Calculated properties

- CrNi$_7$ [Fm-3m, cubic], neutral vacancy on the nickel sublattice (VNi) (next to 2 Cr and 10 Ni), simulation box of 32 atoms: PBEsol density of states within about 0.4 eV of the Fermi level 1.584 states/eV per atom, spin polarisation near the Fermi level -4.88 %, net spin moment of the cell 18.2 μB, largest spin moment on one atom 1.998 μB
- CaYSc$_2$Se$_4$ [P2/m, monoclinic], neutral vacancy on the selenium sublattice (VSe) (next to 1 Ca, 3 Sc and 2 Y), simulation box of 32 atoms: HSE06 density of states within about 0.4 eV of the Fermi level 0.419 states/eV per atom
- Zr$_2$PtGe$_2$ [C2/m, monoclinic]: HSE06 computed band gap 0.00 eV
- HgZn$_2$S$_2$Te [Imm2, orthorhombic]: r2SCAN formation energy -0.60 eV per atom
- Cd$_5$ZnSe$_5$Te [Pmm2, orthorhombic], gallium-on-cadmium substitution (GaCd) (site 5 of 5), 1 in every 10 substituted: PBEsol substitution energy 0.73 eV
- CsBr$_2$F [P4/mmm, tetragonal]: r2SCAN electron effective mass 0.41 electron masses
- ZnO [R3m], N substituting for O (site 3 of 4), 25% N: r²SCAN+D3(BJ)-ATM computed gap between filled and empty levels 0.000 eV
- Zr2Ni4AlSb [C2/m]: HSE06 volume 15.1 Å³ per atom